Simulation summary

[DFT-HSE06] BeMn3Te4 (space group P-4m2), +2.25% uniaxial strain along [110]: calculated Eg = 2.48 eV
[M06-SX] ZrAu3 (space group Pmmn), +3% biaxial strain in the (010) plane: calculated Eg = 0.00 eV
[DFT-r2SCAN] Nb2MoRu (space group P4/mmm), on the lattice of Nb2MoCo: calculated Eg = 0.00 eV
[GW (G₀W₀@HSE06)] Ti3Pt4Bi4 (space group I-42m), +1% biaxial strain in the (100) plane: calculated Eg = 0.67 eV